{"compound": "hafnium oxide", "space_group": "P4_2/nmc, #137", "system": "cerium substitutional on hafnium", "method": "DFT (r2SCAN)", "remark": "this charge state isn't settled", "r_min(Ce–O), charge state q = +2 [Å]": 2.13, "displacement of Ce from the lattice site in charge state +2 [Å]": 0.26, "r_min(Ce–O), charge state q = -1 [Å]": 2.31, "displacement of Ce from the lattice site in charge state -1 [Å]": 0.02, "r_min(Ce–O), charge state q = -4 [Å]": 2.35, "displacement of Ce from the lattice site in charge state -4 [Å]": 0.15}
{"compound": "amorphous SiO2 surface model (OH coverage = 4.1 nm⁻²)", "system": "loss peak (mostly the O-H stretch of hydrogen-bonded OH bonded to Hf and Si) in the infrared difference spectrum (after less before, reacting groups only, field normal to the surface, 20 cm-1 line width) of the step O-H* + O-HfBr3* → (O)2HfBr2* + HBr (earlier: HfBr4 binds at O-H and loses Br as HBr), 1.5 nm² per periodic cell", "method": "r2SCAN+rVV10", "remark": "not checked against measurements; one small patch, and a learned potential made the glass; the product may have lower forms", "integrated IR intensity of a single line as high as the loss peak, per cell [km/mol]": 91}